First-principles data

Ni on Al's site in CdAlSbS (R3m) was studied in r2SCAN+rVV10 with HSE06 band edges, where its trap level Et − Ev (0/-) equals 0.57 eV and its trap depth Ec − Et (0/-) equals 0.48 eV.
Zn vacancy in YZnAsO (P4/nmm) was studied in HSE06 (remark: further charges may be stable), where its trap level Et − Ev (0/2-) equals 0.11 eV and its trap depth Ec − Et (0/2-) equals 1.69 eV.